Relaxed structures from a DFT study of these cases:
- atomic H on the Si-terminated ZrSi2(021) surface; axes c < a < b, 1.6 H atoms/nm²
- subsurface interstitial H under the Si-terminated ZrSi2(021) surface; axes c < a < b, 1.6 H atoms/nm²
- inward diffusion of H at the Si-terminated ZrSi2(021) surface; axes c < a < b, 1.6 H atoms/nm²
- outward diffusion of H at the Si-terminated ZrSi2(021) surface; axes c < a < b, 1.6 H atoms/nm²
- the transition state for diffusion of H into the Si-terminated ZrSi2(021) surface; axes c < a < b, 1.6 H atoms/nm²

They can include metastable forms, forms that only their symmetry keeps from distorting, and reference structures, such as a clean host or a free molecule. Many lattices were held, and may come from another functional. Learned potentials proposed many of the starting structures, and made any amorphous part.

A slab (1 H, 32 Si and 16 Zr atoms), relaxed in rev-vdW-DF2 with the first 16 atoms held:
49
Lattice="8.4584 0 0 -1.6152 7.2137 0 0 0 25.7" pbc="T T F"
Si 7.926 1.775 5.5
Si 7.119 5.381 5.5
Si 4.59 1.028 5.852
Si 3.782 4.634 5.852
Zr 1.922 0.43 6.544
Zr 1.115 4.037 6.544
Zr 6.049 3.248 6.8
Zr 5.241 6.855 6.8
Si 3.381 2.651 7.493
Si 2.574 6.258 7.493
Si 0.045 1.904 7.844
Si -0.763 5.511 7.844
Si 6.331 1.417 8.789
Si 5.524 5.024 8.789
Si 2.995 0.67 9.141
Si 2.187 4.277 9.141
Zr 0.326 0.073 9.846
Zr -0.483 3.68 9.845
Zr 4.461 2.892 10.142
Zr 3.653 6.502 10.144
Si 1.801 2.301 10.786
Si 0.995 5.904 10.785
Si 6.901 1.547 11.139
Si 6.093 5.154 11.137
Si 4.763 1.069 12.13
Si 3.955 4.674 12.127
Si 1.393 0.312 12.452
Si 0.583 3.923 12.452
Zr 6.38 3.326 13.131
Zr 5.572 6.931 13.127
Zr 2.874 2.542 13.407
Zr 2.068 6.146 13.405
Si 0.213 1.945 14.06
Si -0.597 5.551 14.058
Si 5.355 1.203 14.5
Si 4.529 4.807 14.487
Si 3.173 0.714 15.392
Si 2.372 4.319 15.401
Si 7.404 3.521 15.805
Si 6.58 7.191 15.801
Zr 4.672 2.934 16.47
Zr 3.859 6.562 16.467
Zr 1.249 2.172 16.646
Zr 0.443 5.783 16.618
Si 6.22 5.181 17.176
Si 7.1 1.582 17.361
Si 3.4 0.76 17.732
Si 2.578 4.375 17.74
H -1.149 5.427 18.27

A slab (1 H, 32 Si and 16 Zr atoms), relaxed in rev-vdW-DF2 with the first 16 atoms held:
49
Lattice="8.4584 0 0 -1.6152 7.2137 0 0 0 25.7" pbc="T T F"
Si 7.926 1.775 5.5
Si 7.119 5.381 5.5
Si 4.59 1.028 5.852
Si 3.782 4.634 5.852
Zr 1.922 0.43 6.544
Zr 1.115 4.037 6.544
Zr 6.049 3.248 6.8
Zr 5.241 6.855 6.8
Si 3.381 2.651 7.493
Si 2.574 6.258 7.493
Si 0.045 1.904 7.844
Si -0.763 5.511 7.844
Si 6.331 1.417 8.789
Si 5.524 5.024 8.789
Si 2.995 0.67 9.141
Si 2.187 4.277 9.141
Zr 0.326 0.073 9.844
Zr -0.482 3.68 9.844
Zr 4.462 2.893 10.144
Zr 3.653 6.502 10.144
Si 1.801 2.298 10.793
Si 0.994 5.908 10.793
Si 6.897 1.547 11.133
Si 6.09 5.153 11.132
Si 4.767 1.071 12.147
Si 3.954 4.675 12.134
Si 1.394 0.315 12.455
Si 0.586 3.922 12.451
Zr 6.382 3.326 13.115
Zr 5.572 6.934 13.112
Zr 2.877 2.548 13.41
Zr 2.071 6.144 13.409
Si 0.199 1.944 14.073
Si -0.608 5.548 14.073
Si 5.4 1.217 14.529
Si 4.581 4.82 14.496
Si 3.211 0.722 15.402
Si 2.403 4.33 15.408
Si 7.406 3.557 15.835
Si 6.595 7.164 15.797
Zr 4.706 2.987 16.481
Zr 3.911 6.535 16.481
Zr 1.267 2.177 16.614
Zr 0.462 5.789 16.616
Si 7.144 1.583 17.346
Si 6.328 5.215 17.336
Si 3.607 0.815 17.772
Si 2.598 4.375 17.751
H 2.014 0.46 17.943

A slab (1 H, 32 Si and 16 Zr atoms), relaxed in rev-vdW-DF2 with the first 16 atoms held:
49
Lattice="8.4584 0 0 -1.6152 7.2137 0 0 0 25.7" pbc="T T F"
Si 7.926 1.775 5.5
Si 7.119 5.381 5.5
Si 4.59 1.028 5.852
Si 3.782 4.634 5.852
Zr 1.922 0.43 6.544
Zr 1.115 4.037 6.544
Zr 6.049 3.248 6.8
Zr 5.241 6.855 6.8
Si 3.381 2.651 7.493
Si 2.574 6.258 7.493
Si 0.045 1.904 7.844
Si -0.763 5.511 7.844
Si 6.331 1.417 8.789
Si 5.524 5.024 8.789
Si 2.995 0.67 9.141
Si 2.187 4.277 9.141
Zr 0.325 0.072 9.846
Zr -0.483 3.679 9.846
Zr 4.462 2.892 10.146
Zr 3.652 6.499 10.146
Si 1.803 2.311 10.788
Si 0.992 5.903 10.792
Si 6.899 1.543 11.135
Si 6.086 5.148 11.137
Si 3.952 4.669 12.136
Si 4.771 1.068 12.154
Si 1.392 0.36 12.422
Si 0.595 3.916 12.456
Zr 6.39 3.325 13.132
Zr 5.573 6.929 13.116
Zr 2.879 2.532 13.414
Zr 2.072 6.138 13.416
Si -0.572 5.679 14.039
Si 0.213 1.91 14.097
Si 5.402 1.206 14.537
Si 4.545 4.793 14.508
H 7.297 4.199 14.646
Si 3.213 0.706 15.414
Si 2.374 4.301 15.415
Si 6.606 7.117 15.814
Si 7.369 3.447 16.211
Zr 4.665 2.926 16.5
Zr 3.882 6.527 16.482
Zr 1.27 2.134 16.659
Zr 0.468 5.777 16.679
Si 7.116 1.403 17.449
Si 6.284 5.235 17.406
Si 3.419 0.744 17.756
Si 2.603 4.35 17.75

A slab (1 H, 32 Si and 16 Zr atoms), relaxed in rev-vdW-DF2 with the first 16 atoms held:
49
Lattice="8.4584 0 0 -1.6152 7.2137 0 0 0 25.7" pbc="T T F"
Si 7.926 1.775 5.5
Si 7.119 5.381 5.5
Si 4.59 1.028 5.852
Si 3.782 4.634 5.852
Zr 1.922 0.43 6.544
Zr 1.115 4.037 6.544
Zr 6.049 3.248 6.8
Zr 5.241 6.855 6.8
Si 3.381 2.651 7.493
Si 2.574 6.258 7.493
Si 0.045 1.904 7.844
Si -0.763 5.511 7.844
Si 6.331 1.417 8.789
Si 5.524 5.024 8.789
Si 2.995 0.67 9.141
Si 2.187 4.277 9.141
Zr 0.324 0.073 9.848
Zr -0.484 3.679 9.843
Zr 4.461 2.896 10.146
Zr 3.651 6.505 10.146
Si 1.808 2.291 10.778
Si 0.994 5.905 10.788
Si 6.896 1.546 11.135
Si 6.081 5.155 11.133
Si 4.765 1.078 12.145
Si 3.956 4.679 12.145
Si 0.621 3.87 12.419
Si 1.382 0.317 12.468
Zr 6.374 3.326 13.119
Zr 5.56 6.942 13.119
Zr 2.864 2.546 13.417
Zr 2.074 6.153 13.397
Si -0.56 5.459 13.919
Si 0.181 1.925 14.113
Si 5.38 1.224 14.524
Si 4.567 4.838 14.523
H -0.724 6.495 15.197
Si 3.198 0.747 15.408
Si 2.368 4.351 15.403
Si 7.365 3.597 15.809
Si 8.03 0.113 16.025
Zr 4.663 2.98 16.487
Zr 3.834 6.568 16.49
Zr 0.417 5.825 16.621
Zr 1.241 2.227 16.675
Si 6.268 5.229 17.356
Si 7.058 1.798 17.491
Si 2.57 4.4 17.745
Si 3.384 0.786 17.75

A slab (1 H, 32 Si and 16 Zr atoms), relaxed in rev-vdW-DF2 with the first 16 atoms held:
49
Lattice="8.4584 0 0 -1.6152 7.2137 0 0 0 25.7" pbc="T T F"
Si 7.926 1.775 5.5
Si 7.119 5.381 5.5
Si 4.59 1.028 5.852
Si 3.782 4.634 5.852
Zr 1.922 0.43 6.544
Zr 1.115 4.037 6.544
Zr 6.049 3.248 6.8
Zr 5.241 6.855 6.8
Si 3.381 2.651 7.493
Si 2.574 6.258 7.493
Si 0.045 1.904 7.844
Si -0.763 5.511 7.844
Si 6.331 1.417 8.789
Si 5.524 5.024 8.789
Si 2.995 0.67 9.141
Si 2.187 4.277 9.141
Zr 0.325 0.073 9.843
Zr -0.482 3.679 9.842
Zr 4.462 2.894 10.149
Zr 3.654 6.5 10.147
Si 1.797 2.298 10.787
Si 0.992 5.906 10.788
Si 6.9 1.547 11.131
Si 6.095 5.154 11.131
Si 4.777 1.07 12.145
Si 3.972 4.678 12.147
Si 1.391 0.312 12.451
Si 0.581 3.92 12.451
Zr 6.389 3.326 13.115
Zr 5.581 6.933 13.117
Zr 2.875 2.538 13.407
Zr 2.069 6.145 13.398
Si 0.193 1.937 14.079
Si -0.604 5.548 14.089
Si 5.415 1.216 14.521
Si 4.62 4.829 14.522
Si 3.236 0.662 15.414
H 2.839 2.647 15.425
Si 2.408 4.41 15.42
Si 7.403 3.56 15.827
Si 6.601 7.159 15.832
Zr 4.729 2.96 16.491
Zr 3.917 6.564 16.49
Zr 1.268 2.175 16.639
Zr 0.455 5.779 16.656
Si 7.139 1.597 17.359
Si 6.324 5.199 17.365
Si 3.43 0.774 17.759
Si 2.622 4.383 17.768

A slab (1 H, 32 Si and 16 Zr atoms), relaxed in rev-vdW-DF2 with the first 16 atoms held:
49
Lattice="8.4584 0 0 -1.6152 7.2137 0 0 0 25.7" pbc="T T F"
Si 7.926 1.775 5.5
Si 7.119 5.381 5.5
Si 4.59 1.028 5.852
Si 3.782 4.634 5.852
Zr 1.922 0.43 6.544
Zr 1.115 4.037 6.544
Zr 6.049 3.248 6.8
Zr 5.241 6.855 6.8
Si 3.381 2.651 7.493
Si 2.574 6.258 7.493
Si 0.045 1.904 7.844
Si -0.763 5.511 7.844
Si 6.331 1.417 8.789
Si 5.524 5.024 8.789
Si 2.995 0.67 9.141
Si 2.187 4.277 9.141
Zr 0.326 0.071 9.848
Zr -0.481 3.682 9.849
Zr 4.46 2.888 10.144
Zr 3.652 6.507 10.147
Si 1.801 2.299 10.783
Si 0.994 5.909 10.791
Si 6.904 1.548 11.136
Si 6.07 5.147 11.124
Si 3.933 4.663 12.115
Si 4.776 1.078 12.152
Si 1.391 0.312 12.46
Si 0.584 3.921 12.462
Zr 6.381 3.327 13.131
Zr 5.574 6.928 13.129
Zr 2.858 2.538 13.416
Zr 2.089 6.153 13.402
H 6.391 5.217 13.964
Si 0.196 1.938 14.107
Si -0.463 5.589 14.14
Si 5.412 1.217 14.528
Si 4.467 4.787 14.487
Si 3.221 0.72 15.413
Si 2.339 4.313 15.42
Si 7.411 3.52 15.886
Si 6.591 7.19 15.876
Zr 4.69 2.956 16.466
Zr 3.891 6.548 16.464
Zr 1.272 2.167 16.669
Zr 0.46 5.792 16.677
Si 6.3 5.195 17.324
Si 7.112 1.582 17.4
Si 2.618 4.375 17.75
Si 3.432 0.77 17.75

A slab (1 H, 32 Si and 16 Zr atoms), relaxed in rev-vdW-DF2 with the first 16 atoms held:
49
Lattice="8.4584 0 0 -1.6152 7.2137 0 0 0 25.7" pbc="T T F"
Si 7.926 1.775 5.5
Si 7.119 5.381 5.5
Si 4.59 1.028 5.852
Si 3.782 4.634 5.852
Zr 1.922 0.43 6.544
Zr 1.115 4.037 6.544
Zr 6.049 3.248 6.8
Zr 5.241 6.855 6.8
Si 3.381 2.651 7.493
Si 2.574 6.258 7.493
Si 0.045 1.904 7.844
Si -0.763 5.511 7.844
Si 6.331 1.417 8.789
Si 5.524 5.024 8.789
Si 2.995 0.67 9.141
Si 2.187 4.277 9.141
Zr 0.324 0.076 9.846
Zr -0.479 3.678 9.833
Zr 4.453 2.899 10.159
Zr 3.65 6.494 10.158
Si 1.8 2.278 10.778
Si 0.983 5.924 10.776
Si 6.887 1.545 11.134
Si 6.117 5.158 11.131
Si 4.767 1.068 12.152
Si 4.035 4.696 12.176
Si 0.448 3.887 12.401
Si 1.393 0.313 12.463
H 2.007 4.241 12.742
Zr 6.366 3.319 13.139
Zr 5.588 6.938 13.124
Zr 2.878 2.537 13.421
Zr 2.069 6.153 13.421
Si 0.199 1.935 14.101
Si -0.611 5.553 14.101
Si 5.4 1.207 14.532
Si 4.64 4.838 14.564
Si 3.215 0.72 15.422
Si 2.449 4.339 15.443
Si 7.408 3.555 15.848
Si 6.604 7.163 15.859
Zr 4.711 2.947 16.494
Zr 3.903 6.569 16.498
Zr 1.279 2.186 16.648
Zr 0.469 5.78 16.647
Si 7.136 1.595 17.363
Si 6.325 5.194 17.364
Si 3.419 0.767 17.757
Si 2.619 4.378 17.775

A slab (1 H, 32 Si and 16 Zr atoms), relaxed in rev-vdW-DF2 with the first 16 atoms held:
49
Lattice="8.4584 0 0 -1.6152 7.2137 0 0 0 25.7" pbc="T T F"
Si 7.926 1.775 5.5
Si 7.119 5.381 5.5
Si 4.59 1.028 5.852
Si 3.782 4.634 5.852
Zr 1.922 0.43 6.544
Zr 1.115 4.037 6.544
Zr 6.049 3.248 6.8
Zr 5.241 6.855 6.8
Si 3.381 2.651 7.493
Si 2.574 6.258 7.493
Si 0.045 1.904 7.844
Si -0.763 5.511 7.844
Si 6.331 1.417 8.789
Si 5.524 5.024 8.789
Si 2.995 0.67 9.141
Si 2.187 4.277 9.141
Zr 0.327 0.078 9.858
Zr -0.48 3.676 9.856
Zr 3.653 6.497 10.148
Zr 4.459 2.897 10.151
Si 1.802 2.302 10.795
Si 0.999 5.907 10.793
Si 6.856 1.535 11.106
Si 6.093 5.154 11.137
Si 4.743 1.057 12.132
Si 3.966 4.683 12.152
Si 1.423 0.302 12.464
Si 0.608 3.941 12.462
Zr 6.393 3.335 13.126
Zr 5.587 6.926 13.127
H 7.578 1.697 13.213
Zr 2.892 2.547 13.409
Zr 2.068 6.145 13.428
Si -0.595 5.549 14.111
Si 0.365 1.983 14.195
Si 5.34 1.199 14.503
Si 4.602 4.821 14.529
Si 3.196 0.72 15.429
Si 2.421 4.325 15.426
Si 7.415 3.563 15.863
Si 6.611 7.158 15.866
Zr 4.716 2.949 16.48
Zr 3.906 6.564 16.477
Zr 1.291 2.184 16.712
Zr 0.476 5.782 16.665
Si 7.127 1.593 17.368
Si 6.327 5.199 17.379
Si 3.446 0.766 17.762
Si 2.642 4.388 17.762

A slab (1 H, 32 Si and 16 Zr atoms), relaxed in rev-vdW-DF2 with the first 16 atoms held:
49
Lattice="8.4584 0 0 -1.6152 7.2137 0 0 0 25.7" pbc="T T F"
Si 7.926 1.775 5.5
Si 7.119 5.381 5.5
Si 4.59 1.028 5.852
Si 3.782 4.634 5.852
Zr 1.922 0.43 6.544
Zr 1.115 4.037 6.544
Zr 6.049 3.248 6.8
Zr 5.241 6.855 6.8
Si 3.381 2.651 7.493
Si 2.574 6.258 7.493
Si 0.045 1.904 7.844
Si -0.763 5.511 7.844
Si 6.331 1.417 8.789
Si 5.524 5.024 8.789
Si 2.995 0.67 9.141
Si 2.187 4.277 9.141
Zr 0.321 0.075 9.842
Zr -0.488 3.68 9.853
Zr 4.464 2.886 10.151
Zr 3.647 6.494 10.155
Si 1.802 2.342 10.752
Si 0.986 5.901 10.813
Si 6.891 1.529 11.136
Si 6.07 5.133 11.134
Si 4.766 1.055 12.158
Si 3.953 4.66 12.157
Si 1.48 0.44 12.336
Si 0.582 3.907 12.466
Zr 6.375 3.286 13.137
H -0.977 6.438 13.126
Zr 5.586 6.909 13.13
Zr 2.872 2.527 13.433
Zr 2.078 6.118 13.428
Si 0.204 1.905 14.112
Si -0.556 5.285 14.256
Si 5.399 1.182 14.539
Si 4.586 4.791 14.531
Si 3.213 0.684 15.426
Si 2.403 4.304 15.433
Si 6.603 7.124 15.848
Si 7.373 3.469 15.939
Zr 4.688 2.918 16.492
Zr 3.89 6.526 16.495
Zr 1.276 2.143 16.672
Zr 0.465 5.757 16.695
Si 7.14 1.496 17.406
Si 6.299 5.17 17.383
Si 3.427 0.745 17.767
Si 2.615 4.343 17.767

A slab (1 H, 32 Si and 16 Zr atoms), relaxed in rev-vdW-DF2 with the first 16 atoms held:
49
Lattice="8.4584 0 0 -1.6152 7.2137 0 0 0 25.7" pbc="T T F"
Si 7.926 1.775 5.5
Si 7.119 5.381 5.5
Si 4.59 1.028 5.852
Si 3.782 4.634 5.852
Zr 1.922 0.43 6.544
Zr 1.115 4.037 6.544
Zr 6.049 3.248 6.8
Zr 5.241 6.855 6.8
Si 3.381 2.651 7.493
Si 2.574 6.258 7.493
Si 0.045 1.904 7.844
Si -0.763 5.511 7.844
Si 6.331 1.417 8.789
Si 5.524 5.024 8.789
Si 2.995 0.67 9.141
Si 2.187 4.277 9.141
Zr 0.324 0.072 9.847
Zr -0.483 3.681 9.848
Zr 4.464 2.889 10.139
Zr 3.652 6.507 10.14
Si 1.799 2.297 10.79
Si 0.99 5.907 10.794
Si 6.902 1.548 11.14
Si 6.085 5.152 11.135
Si 4.771 1.07 12.139
Si 3.927 4.67 12.092
Si 1.391 0.315 12.457
Si 0.583 3.92 12.46
Zr 6.385 3.334 13.132
Zr 5.578 6.927 13.13
Zr 2.875 2.539 13.403
Zr 2.063 6.15 13.412
Si 0.21 1.94 14.093
Si -0.607 5.55 14.093
Si 4.494 4.801 14.421
Si 5.394 1.215 14.506
Si 3.219 0.734 15.399
Si 2.376 4.315 15.397
Si 7.447 3.56 15.836
Si 6.633 7.172 15.837
H 5.243 4.976 16.389
Zr 4.727 2.971 16.457
Zr 3.918 6.562 16.452
Zr 0.506 5.808 16.621
Zr 1.293 2.173 16.658
Si 7.146 1.592 17.359
Si 6.439 5.195 17.539
Si 3.462 0.78 17.737
Si 2.623 4.386 17.739

A slab (1 H, 32 Si and 16 Zr atoms), relaxed in rev-vdW-DF2 with the first 16 atoms held:
49
Lattice="8.4584 0 0 -1.6152 7.2137 0 0 0 25.7" pbc="T T F"
Si 7.926 1.775 5.5
Si 7.119 5.381 5.5
Si 4.59 1.028 5.852
Si 3.782 4.634 5.852
Zr 1.922 0.43 6.544
Zr 1.115 4.037 6.544
Zr 6.049 3.248 6.8
Zr 5.241 6.855 6.8
Si 3.381 2.651 7.493
Si 2.574 6.258 7.493
Si 0.045 1.904 7.844
Si -0.763 5.511 7.844
Si 6.331 1.417 8.789
Si 5.524 5.024 8.789
Si 2.995 0.67 9.141
Si 2.187 4.277 9.141
Zr 0.323 0.073 9.845
Zr -0.482 3.68 9.842
Zr 4.461 2.894 10.142
Zr 3.651 6.501 10.142
Si 1.798 2.302 10.797
Si 0.986 5.907 10.801
Si 6.891 1.546 11.131
Si 6.088 5.154 11.13
Si 4.756 1.063 12.135
Si 3.952 4.679 12.139
Si 1.401 0.311 12.446
Si 0.592 3.92 12.445
Zr 6.385 3.328 13.113
Zr 5.582 6.934 13.112
Zr 2.873 2.541 13.414
Zr 2.056 6.143 13.414
Si 0.197 1.954 14.091
Si -0.617 5.566 14.105
Si 5.387 1.203 14.494
Si 4.582 4.829 14.5
Si 3.219 0.712 15.41
Si 2.423 4.336 15.419
Si 7.477 3.539 15.731
Si 6.629 7.175 15.793
Zr 4.749 2.951 16.443
Zr 3.939 6.569 16.499
Zr 1.308 2.183 16.658
Zr 0.479 5.786 16.682
Si 7.147 1.684 17.311
Si 6.286 5.237 17.368
Si 3.448 0.773 17.745
Si 2.67 4.362 17.757
H 5.289 6.279 18.142

A slab (1 H, 32 Si and 16 Zr atoms), relaxed in rev-vdW-DF2 with the first 16 atoms held:
49
Lattice="8.4584 0 0 -1.6152 7.2137 0 0 0 25.7" pbc="T T F"
Si 7.926 1.775 5.5
Si 7.119 5.381 5.5
Si 4.59 1.028 5.852
Si 3.782 4.634 5.852
Zr 1.922 0.43 6.544
Zr 1.115 4.037 6.544
Zr 6.049 3.248 6.8
Zr 5.241 6.855 6.8
Si 3.381 2.651 7.493
Si 2.574 6.258 7.493
Si 0.045 1.904 7.844
Si -0.763 5.511 7.844
Si 6.331 1.417 8.789
Si 5.524 5.024 8.789
Si 2.995 0.67 9.141
Si 2.187 4.277 9.141
Zr 0.327 0.074 9.843
Zr -0.48 3.681 9.844
Zr 4.46 2.893 10.144
Zr 3.653 6.501 10.143
Si 1.801 2.299 10.793
Si 0.993 5.907 10.795
Si 6.896 1.547 11.132
Si 6.088 5.154 11.132
Si 4.763 1.067 12.14
Si 3.951 4.676 12.135
Si 1.394 0.314 12.454
Si 0.587 3.923 12.454
Zr 6.382 3.328 13.112
Zr 5.575 6.933 13.111
Zr 2.874 2.542 13.413
Zr 2.067 6.147 13.418
Si 0.195 1.942 14.068
Si -0.606 5.55 14.082
Si 5.394 1.21 14.503
Si 4.574 4.82 14.496
Si 3.208 0.731 15.411
Si 2.403 4.322 15.407
Si 7.399 3.564 15.822
Si 6.591 7.158 15.812
Zr 4.735 2.96 16.462
Zr 3.905 6.558 16.474
Zr 1.246 2.175 16.612
Zr 0.473 5.788 16.645
Si 7.135 1.588 17.347
Si 6.331 5.213 17.343
Si 3.399 0.914 17.79
Si 2.647 4.298 17.754
H 2.186 6.476 17.853

A slab (1 H, 32 Si and 16 Zr atoms), relaxed in rev-vdW-DF2 with the first 16 atoms held:
49
Lattice="8.4584 0 0 -1.6152 7.2137 0 0 0 25.7" pbc="T T F"
Si 7.926 1.775 5.5
Si 7.119 5.381 5.5
Si 4.59 1.028 5.852
Si 3.782 4.634 5.852
Zr 1.922 0.43 6.544
Zr 1.115 4.037 6.544
Zr 6.049 3.248 6.8
Zr 5.241 6.855 6.8
Si 3.381 2.651 7.493
Si 2.574 6.258 7.493
Si 0.045 1.904 7.844
Si -0.763 5.511 7.844
Si 6.331 1.417 8.789
Si 5.524 5.024 8.789
Si 2.995 0.67 9.141
Si 2.187 4.277 9.141
Zr 0.326 0.075 9.844
Zr -0.482 3.68 9.843
Zr 4.461 2.894 10.146
Zr 3.654 6.501 10.145
Si 1.801 2.299 10.793
Si 0.993 5.907 10.792
Si 6.896 1.547 11.132
Si 6.089 5.155 11.132
Si 4.762 1.069 12.142
Si 3.959 4.678 12.144
Si 1.393 0.316 12.455
Si 0.585 3.921 12.45
Zr 6.38 3.325 13.112
Zr 5.574 6.937 13.116
Zr 2.877 2.547 13.413
Zr 2.068 6.146 13.41
Si 0.2 1.944 14.071
Si -0.61 5.548 14.07
Si 5.39 1.215 14.52
Si 4.606 4.826 14.512
Si 3.205 0.717 15.41
Si 2.427 4.34 15.398
Si 7.382 3.547 15.824
Si 6.602 7.168 15.818
Zr 4.696 2.958 16.481
Zr 3.904 6.564 16.484
Zr 1.273 2.217 16.612
Zr 0.46 5.749 16.617
Si 6.314 5.196 17.332
Si 7.18 1.604 17.362
Si 2.615 4.387 17.745
Si 3.253 0.728 17.786
H 4.814 1.061 17.916
